Computed values

crystal	system	theory	remark	saddle-point energy relative to the isolated reactants [eV]
amorphous HfO2 with 6.7 OH per nm²	reaction [C2H5O]* + Hf(NEtMe)4 → NEtMe* + [C2H5O]Hf(NEtMe)3 (Hf(NEtMe)4 = tetrakis(ethylmethylamido)hafnium) at a full inhibitor layer of ethanol (bound by EtOH + OH* → C2H5O* + H2O; 5.9 per nm²), 1.19 nm² cell	ωB97M-V//r2SCAN+rVV10	not checked against measurements; from a constrained structure, not a true saddle; one patch of a glass that a learned potential made	1.58